P63/mmc VP(10-10) on Cmce Ba2PdF6(100) by r²SCAN+rVV10 -> shortest distance across 2.03 Å, interface dipole 0.70 eV
Cmc2₁ HfGeTe₄ (010) on a F-43m boron phosphide (110) substrate by r²SCAN+rVV10 -> work of separation 0.30 J/m², shortest distance across 2.36 Å, interface dipole -0.74 eV
vanadium disilicide–silicon (111) interface, with interfacial B by r²SCAN with HSE06 band edges (remark: this method failed its lab check) -> electron barrier 0.62 eV, hole barrier 0.50 eV
pentatitanium trisilicide–O-terminated diamond (111) interface by r²SCAN with HSE06 band edges (remark: this method failed its lab check) -> electron barrier 3.15 eV, hole barrier 2.15 eV
zirconium digermanide–SiGe (110) interface by r2SCAN meta-GGA -> interface energy 1.17 J/m²
Cu(111) on ScPO4(100) (zircon structure) by r²SCAN+rVV10 -> spacing 2.08 Å
R-3m Bi(0001) on R-3m Bi2Se3(0001) by r²SCAN+rVV10 -> shortest distance across 3.16 Å, interface dipole -0.41 eV
interface of SrSnₓTi₁₋ₓO₃ (x = 0.25) with LaₓBi₁₋ₓScO₃ (x = 0.5) grown on La₀.₅Bi₀.₅ScO₃(001) by a dielectric-dependent hybrid with spin–orbit coupling -> hole barrier from the first layer into the second -0.659 eV, calculated first layer's gap 3.708 eV, calculated second layer's gap 3.841 eV
interface between platinum (001) and zinc fluoride (110) by r²SCAN+rVV10 -> spacing 1.95 Å
V3Ir on AlGaN2(0001) by r2SCAN meta-GGA -> interface energy 1.26 J/m²
Mn3Al on amorphous Al2O3 by r²SCAN with HSE06 band edges (remark: a learned potential made the glass; doubtful) -> hole barrier 4.467 eV
Pnma PdSi(011) on Pbcn Rh2O3(010) by r²SCAN+rVV10 -> shortest distance across 1.69 Å, interface dipole -0.75 eV
P4/nmm BaZrN₂ (001) on a P6₃/mmc boron nitride (0001) substrate by r²SCAN+rVV10 -> work of separation 0.39 J/m², shortest distance across 3.29 Å, interface dipole 0.12 eV
Fm-3m MnS(100) on P-421m BaSe3(001) by r²SCAN+rVV10 with HSE06 band edges -> valence offset (film less substrate) 1.20 eV, conduction offset (film less substrate) 2.17 eV
Al in the Pt matrix (T = 750 K) by r2SCAN meta-GGA -> free energy of segregation to grain boundaries 0.026 eV, segregation energy at the deepest site -0.358 eV, volume added per dissolved atom -2.004 Å³
interface of ZnₓCd₁₋ₓSe (x = 0.8125) with magnesium sulfide grown on GaAs(001) by HSE06 with spin–orbit coupling -> electron barrier from the first layer into the second 0.798 eV, hole barrier from the first layer into the second 1.669 eV, calculated first layer's gap 2.067 eV, calculated second layer's gap 4.534 eV
Sb3Be on amorphous SiO2 by r²SCAN with HSE06 band edges (remark: a learned potential made the glass; doubtful) -> hole barrier 5.248 eV
dysprosium–boron arsenide (001) interface by r2SCAN meta-GGA -> interface energy -1.88 J/m²
Fd-3m YPt2(100) on I-4 ZnGa2Te4(100) by r²SCAN+rVV10 (remark: this method failed a lab check: work of separation) -> work of separation 1.86 J/m²
TiN on CdSe(000-1) by r²SCAN with HSE06 band edges (remark: this method failed a lab check: a barrier's change between two contacts on one III–V crystal; this method failed a lab check: a barrier's change between two nitrides or other such compounds on Si or Ge) -> electron barrier 0.66 eV, hole barrier 0.75 eV
Pm-3m HfIr₃ (110) on a Cmcm tantalum monoboride (010) substrate by r²SCAN+rVV10 -> work of separation 5.91 J/m², shortest distance across 2.38 Å, contact potential 0.37 eV
interface between iridium (001) and corundum-type alumina (01−12) by r²SCAN+rVV10 (remark: this method failed a lab check: a work of adhesion's change between two substrates) -> work of separation 1.91 J/m², work of adhesion (at most twice the metal's surface energy) 1.91 J/m², contact angle 118 degrees
gallium nitride covered by a-B₀.₉Y₀.₁O₁.₅ by r²SCAN with hybrid band edges (remark: a learned potential made the glass) -> hole barrier 2.261 eV
P4/mmm TaRu (101) on a Fm-3m scandium antimonide (100) substrate by r²SCAN+rVV10 -> work of separation 2.46 J/m², shortest distance across 2.58 Å, contact potential 0.32 eV